We ran r2SCAN on the (010) Y3Pd2Zn9 surface in Immm and found that its surface formation energy is 1.29 J m-2.

When the (100) Sc3ZnC surface in Pm-3m is calculated with r2SCAN, the surface formation energy is 1.26 J m-2.